DFT results

[SOGGA11] Ga7N3As3Sb (Imm2), +1% uniaxial strain along [100]: E(ε) − E(0) = -0.105 meV per atom, uniaxial stress σ (positive in tension) = 0.864 GPa
[PBEsol] In₅P₂Bi₂Sb (C2), (001) biaxial strain, ε = -1.5%: E(ε) − E(0) = 3.937 meV per atom, average in-plane stress (tensile positive) = -1.204 GPa
[PET-OMAD-S (machine-learned potential)] YAsTe (Pnma), +1.5% shear deformation between [001] and [100] (remark: doubtful: the cells may differ in a second way, such as a distortion that only some of them made, so their differences needn't come from the stated change): E(ε) − E(0) = -0.275 meV per atom, shearing stress = 0.068 GPa
[r2SCAN] LuAu2 (P6/mmm), +3.6% uniaxial strain along [0001], other dimensions held (remark: doubtful): E(ε) − E(0) = 9.371 meV per atom
[SevenNet-l3i5+D3(BJ) (machine-learned potential)] 3R-GaSe, uniaxial strain ∥ [112̄0]: +1.5%, transverse dimensions constant: E(ε) − E(0) = 1.403 meV per atom, uniaxial stress σ (positive in tension) = 1.195 GPa
[MACE-MPA-0 (machine-learned potential)] MnNiV₂O₇ (C2), -1.5% uniaxial strain parallel to [001] (remark: not the ground state): E(ε) − E(0) = 0.929 meV per atom, uniaxial stress σ (positive in tension) = -1.542 GPa
[PET-OMat-S (machine-learned potential)] ScPdCu₃Ni (R3m), (0001) biaxial strain, ε = +0.5%: E(ε) − E(0) = 0.463 meV per atom, average in-plane stress (tensile positive) = 1.104 GPa
[r2SCAN] ilmenite-type CuVO₃ (R3̄), +3% uniaxial strain parallel to [0001]: E(ε) − E(0) = 4.144 meV per atom, uniaxial stress σ (positive in tension) = 4.838 GPa
[SevenNet-0 (machine-learned potential)] LiNbO2 (P63/mmc), -3.6% uniaxial strain along [11-20], other dimensions held: E(ε) − E(0) = 11.53 meV per atom, uniaxial stress σ (positive in tension) = -10.69 GPa
[PET-MAD-S 1.6 (machine-learned potential)] Sc₂Nb₂Fe₂SiGe₃ (Cm), (100) biaxial strain, ε = -1.5%: E(ε) − E(0) = 5.355 meV per atom, average in-plane stress (tensile positive) = -3.693 GPa
[PET-OMat-S (machine-learned potential)] Cd₆ZnS₂Se₅ (R3m), ε_biax = -3.6% in the (0001) plane, all other strains zero: E(ε) − E(0) = 26.85 meV per atom, average in-plane stress (tensile positive) = -4.606 GPa
[BEEF-vdW] Ga7As6Sb (R3m), +1% biaxial strain in the (0001) plane: E(ε) − E(0) = 1.764 meV per atom, average in-plane stress (tensile positive) = 1.236 GPa
[rev-vdW-DF2] LiH₂I (P2₁/m), (001) biaxial strain, ε = -0.75%: E(ε) − E(0) = 0.244 meV per atom, average in-plane stress (tensile positive) = -0.260 GPa
[SevenNet-0+D3(BJ) (machine-learned potential)] Cu2GaAlS4 (I-4), +1.5% uniaxial strain along [110]: E(ε) − E(0) = 1.010 meV per atom, uniaxial stress σ (positive in tension) = 1.155 GPa
[PET-MAD-S 1.6 (machine-learned potential)] In2Al5Sb6As (R3m), -4.5% biaxial strain in the (0001) plane: E(ε) − E(0) = 41.33 meV per atom, average in-plane stress (tensile positive) = -5.203 GPa
[Stillinger-Weber (force field)] metacinnabar (HgS), +3.6% uniaxial strain parallel to [110]: E(ε) − E(0) = 6.653 meV per atom, uniaxial stress σ (positive in tension) = 2.365 GPa
[AM05] InBr (Cmcm), (010) biaxial strain, ε = -1.5%: E(ε) − E(0) = 1.720 meV per atom, average in-plane stress (tensile positive) = -0.576 GPa
[SevenNet-0 (machine-learned potential)] Ti₃Co₂NiSi₃ (Cm), (001) biaxial strain, ε = -0.75%: E(ε) − E(0) = 0.829 meV per atom, average in-plane stress (tensile positive) = -1.206 GPa
[PET-OMat-S (machine-learned potential)] Ca3V2O8 (C2/m), -2.25% uniaxial strain along [010]: E(ε) − E(0) = 2.316 meV per atom, uniaxial stress σ (positive in tension) = -2.401 GPa
[rev-vdW-DF2] LiYBr₄ (P2/m), +1% uniaxial strain parallel to [010]: E(ε) − E(0) = 0.351 meV per atom, uniaxial stress σ (positive in tension) = 0.399 GPa
[r²SCAN+D3(BJ)] Sc2CI2 (P-3m1), -1% biaxial strain in the (0001) plane: E(ε) − E(0) = 2.881 meV per atom, average in-plane stress (tensile positive) = -1.945 GPa
[PET-OMAD-S (machine-learned potential)] Zr₃Rh₂PdAlIn₂ (Amm2), (001) biaxial strain, ε = -2%: E(ε) − E(0) = 7.917 meV per atom, average in-plane stress (tensile positive) = -3.603 GPa
[PET-OMat-S (machine-learned potential)] WCo7 (Fm-3m), -1% biaxial strain in the (001) plane: E(ε) − E(0) = 1.843 meV per atom, average in-plane stress (tensile positive) = -2.682 GPa
[PBEsol] TlI-type SnS, (010) biaxial strain, ε = +2%: E(ε) − E(0) = 7.505 meV per atom, average in-plane stress (tensile positive) = 2.569 GPa
[GFN1-xTB (tight binding)] Bi₄Te₄SeS (P2/m), -0.75% uniaxial strain parallel to [010] (remark: doubtful: it relaxed to a cell whose proportions differ from the given one's by over 8%): E(ε) − E(0) = 0.166 meV per atom, uniaxial stress σ (positive in tension) = -0.247 GPa
[PET-MAD-S 1.6 (machine-learned potential)] Ti2GaN (P63/mmc), +1.6% uniaxial strain along [1-100]: E(ε) − E(0) = 2.353 meV per atom, uniaxial stress σ (positive in tension) = 3.651 GPa
[SevenNet-0 (machine-learned potential)] fergusonite GdNbO₄, ε_biax = +3% in the (001) plane, all other strains zero: E(ε) − E(0) = 16.51 meV per atom, average in-plane stress (tensile positive) = 6.083 GPa
[PBEsol] BaSrPbF₆ (Imm2), -1% uniaxial strain parallel to [100]: E(ε) − E(0) = 0.454 meV per atom, uniaxial stress σ (positive in tension) = -0.706 GPa
[PET-OMat-S (machine-learned potential)] Ba₆SiGeO₂ (I4̄2m), -1.5% uniaxial strain parallel to [110]: E(ε) − E(0) = 1.048 meV per atom, uniaxial stress σ (positive in tension) = -0.747 GPa
[PET-OMat-S (machine-learned potential)] Cr₄NiGaC₂ (P6̄m2), +0.75% uniaxial strain parallel to [112̄0]: E(ε) − E(0) = 0.514 meV per atom, uniaxial stress σ (positive in tension) = 2.035 GPa
[SevenNet-l3i5+D3(BJ) (machine-learned potential)] MgZn₂O₃ (P3m1), -1.2% uniaxial strain parallel to [112̄0]: E(ε) − E(0) = 0.604 meV per atom, uniaxial stress σ (positive in tension) = -1.339 GPa
[CHGNet 0.3.0 (machine-learned potential)] Cd₂Ge₃O₈ (C2/m), uniaxial strain ∥ [100]: +2.4%, transverse dimensions constant: E(ε) − E(0) = 3.663 meV per atom, uniaxial stress σ (positive in tension) = 4.003 GPa